DFT results

r²SCAN+rVV10 predicts that HfCl4 adsorbed on a full inhibitor layer of butyltrihydroxysilane (bound by Si(nBu)(OH)3 → SiC4H11O3* + ½ H2; 5.4 per nm²), less one molecule per cell, on bare W(110) surface (slab cell with a surface area of 1.48 nm²) (remark: the reference layer relaxed to a lower form) has a nearest-neighbour distance from the molecule's Cl to inhibitor H of 2.94 Å, a precursor Hf height relative to the top of the undisturbed layer (highest heavy atom) of 1.4 Å and a net Bader charge on the adsorbed molecule of -0.05 e.
r²SCAN+rVV10 predicts that MoCl5 adsorbed on a full inhibitor layer of C6H6 (bound by C6H6 → C6H5* + ½ H2; 2.6 per nm²) on bare Mo(110) surface (slab cell with a surface area of 1.54 nm²) (remark: the adsorbed precursor is ionized, so this holds only at about one per cell) has a nearest-neighbour distance from the molecule's Cl to inhibitor H of 2.58 Å, a precursor Mo height relative to the top of the undisturbed layer (highest heavy atom) of 3.0 Å and a net Bader charge on the adsorbed molecule of -0.86 e.
r²SCAN+rVV10 gives MoCl5 adsorbed on a full inhibitor layer of butanal (bound by butanal → C4H7O* + ½ H2; 5.6 per nm²), less one molecule per cell, on bare TiN(100) (1.78 nm² cell) (remark: its electronic state is in doubt; the adsorbed precursor is ionized, so this holds only at about one per cell) a nearest-neighbour distance from the molecule's Cl to inhibitor H of 2.61 Å, a precursor Mo height relative to the top of the undisturbed layer (highest heavy atom) of 0.2 Å and a net Bader charge on the adsorbed molecule of -0.80 e.
r²SCAN+rVV10 gives TaCl5 adsorbed on a full inhibitor layer of (dimethylamino)trimethylsilane (bound by SiMe3(NMe2) + H* → SiC3H9* + C2H7N; 2.8 per nm²) on amorphous SiO₂ with 4.1 OH/nm² (slab cell with a surface area of 1.45 nm²) (remark: one patch of a glass that a learned potential made; the slab has a lower form) a nearest-neighbour distance from the molecule's Cl to inhibitor H of 2.88 Å, a precursor Ta height relative to the top of the undisturbed layer (highest heavy atom) of 1.4 Å and a net Bader charge on the adsorbed molecule of 0.00 e.